Simulation summary

| Crystal | System | Method | Remark | Transition-state energy referenced to the vapour-phase reactant [eV] |
|---|---|---|---|---|
| the reaction Rh(MeCp)(chd)* → Rh(cyclo[C(CH2)CHCHCHCH])(chd)* + H* on Rh(111) precovered with 7.6 CO per nm² | 1.57 nm² cell, chd: 1,3-cyclohexadiene | rev-vdW-DF2 | this method missed its lab check on clean surfaces' barriers; any barrier to entering the layer is left out | -1.75 |
| the reaction (CH3)2NNH2* → N(CH3)2* + NH2* on Ru(0001) precovered with 2.9 CH2CHCH2 per nm² | 1.02 nm² cell | rev-vdW-DF2 | this method missed its lab check on clean surfaces' barriers; any barrier to entering the layer is left out | -0.68 |